Computed values

Rh-Ag-In compound Rh$_4$AgIn$_5$ (space group P4/m), spin-restricted / DFT (r2SCAN) / volumetric mass density 10.58 g/cm³ / E$_{coh}$ 4.05 eV/atom / Fermi-level density of states 0.391 per eV per atom
KMgP$_7$ (potassium magnesium phosphide) (space group P3$_1$) / DFT (r2SCAN) / volumetric mass density 1.78 g/cm³ / E$_{compound}$ − E$_{competing}$ phases 74 meV/atom / E$_{coh}$ 3.27 eV/atom